PBE gives a neutral Zr-on-W antisite in ZrW2 (space group Fd-3m) (24-atom cell) a density of states within about 0.4 eV of the Fermi energy of 0.581 states/eV per atom.
PBE gives a neutral O vacancy in Cr2VO4 (space group Fd-3m) (28-atom cell) a density of states within about 0.4 eV of the Fermi energy of 0.481 states/eV per atom, a spin polarization near the Fermi level of 57.51 %, a net spin magnetisation per cell of 35.52 μ_B and a largest on-site spin moment of 3.092 μ_B.
LDA predicts that the (100) surface of CoB (space group Pnma) (10.2 Å film) (remark: doubtful: it includes the strain energy of another functional's geometry) has a γ_surf of 3.99 J/m^2.
PBE0@PBE gives the (010) surface of Zn2SSe (space group Pmc21) (20.5 Å film) a theoretical bandgap of 3.32 eV.
r²SCAN+SOC predicts that the (100) surface plane of Ta2CN (space group Imm2, #44) (slab thickness = 4.5 Å) has a WF of 4.25 eV.
MACE-MPA-0+D3(BJ) (machine-learned potential) predicts that the point defect V(Se)× (site 1 of 2) in gamma-gallium monoselenide (space group R3m, #160) (Ga-rich environment, 28 atoms per supercell) has a formation energy of 1.44 eV.
HSEsol gives the (11-20) surface plane of 2H delafossite silver cobaltite (slab thickness = 4.3 Å) an electron affinity (EA) of 4.31 eV.
r²SCAN predicts that a 2D form of SnTaVS6 (space group P312, #149) (1L) has a magnetization M of 0.22 μB per atom.
PBEsol gives ordered In0.8Ga0.2P (space group Imm2, #44) a mean atomic volume of 24.3 Å³/atom.
PBEsol predicts that the (110) surface plane of PtNiSi2 (space group P4mm, #99) (slab thickness = 9.2 Å) has a density of states within about 0.2 eV of the Fermi energy of 0.231 states/eV per atom.
PBE predicts that AlSb (space group F-43m) has a hole effective mass (harmonic mean over directions) of 0.180 m₀. Measurements on AlSb (F-43m) find a hole mass of 0.4 m_e (mean value).
RPBE predicts that the (0001) surface plane of 4H-gold (space group P63/mmc, #194) (slab thickness = 16.8 Å) (remark: doubtful: it includes the strain energy of another functional's geometry) has a γ_surf of 0.39 J/m^2. Experiment gives Au (fcc, Fm-3m) a mean surface energy of 1.4 J/m².